Compound	Symmetry	Case	Theory	Remark	Result
Al2Pt2Ir	P-3m1	at 10 gigapascals	sX-LDA	-	DOS within ~0.2 eV of E_F 0.145 states/eV per atom
D03 YMg3	Fm-3m	-	vdW-DF-cx	doubtful: the k-mesh, or the interpolation on it, may be too coarse	DOS within ~0.2 eV of E_F 0.466 states/eV per atom; average Fermi velocity 6.341 10⁵ m/s